Calculated properties

InGaZnO4 [P2/m, #10], hafnium atom occupying an indium lattice site complexed with a zinc antisite on the gallium site, Ga and Zn ordered in rows, charge +1, spin 1/2, on the In site with 6 O at a mean 2.19 Å, about Cs symmetry, nucleus: Ga with 5 O at 1.88 to 1.99 Å, 1.94 Å from the atom with the most spin / HSE06 (remark: the isotropic part lacks core polarization) / smallest-magnitude principal value of the ⁶⁹Ga hyperfine tensor: -65.2 MHz / ⁶⁹Ga A-tensor eigenvalue of intermediate magnitude: -67.6 MHz / gallium-69 hyperfine parameter along the principal axis of strongest coupling: -69.4 MHz
In on Hf's site near the interface of amorphous HfO2 on amorphous InGaZn4O7, 2.0 Å into the amorphous HfO2 from interface 2, at a site bonded to 8 O / HSE06 (remark: one site in one model; the glass itself may hold the carrier; includes a wider rearrangement of the stack; involves a charge at which the stack's own anions bond to each other; not converged with the cell's size; this method missed its lab check; includes rebonding) / mass-weighted distortion ΔQ (+1/0): 30.5 amu^½ Å
amorphous In-Zn-O with In:Zn = 2:1, O atom (bonded to 3 In and 1 Zn at 1.95 to 2.26 Å), no defects, quench #5 / r²SCAN with semicore states (remark: such values missed their lab check; a learned potential made the glass) / ¹⁷O quadrupole coupling constant (C_Q): -2.13 MHz
a Si dangling bond (backed by two Si and one O) near the interface of SiO2 on Si(001), 1.2 Å into the Si from interface 1, total charge 0, reaction: Si-H + HCl → Si-Cl + H2 / RPBE (remark: one path at one site in one model; the reactants have a lower arrangement; not checked against measurements) / Ea,fwd: 0.69 eV / total-energy change from initial to final state: -1.62 eV